* NbVW (P$\bar{3}$m1, trigonal), shear strain of +5.4% between the [0001] and [1$\bar{1}$00] directions: HISS (remark: doubtful: it relaxed to a cell whose proportions differ from the given one's by over 8%) mean density of states in a window of roughly ±0.2 eV centred on E$_{F}$ 0.733 states/eV per atom, strain energy 10.20 meV atom⁻¹, shear stress 4.157 GPa
* LaYAl2 (P4/mmm): PBEsol mean density of states in a window of roughly ±0.2 eV centred on E$_{F}$ 0.425 states/eV per atom, Voigt–Reuss–Hill shear modulus 35.21 GPa, Young's modulus E in the Hill approximation 88.54 GPa, elastic modulus C$_{11}$ 78.51 GPa, elastic modulus C$_{12}$ 51.12 GPa, elastic modulus C$_{13}$ 50.32 GPa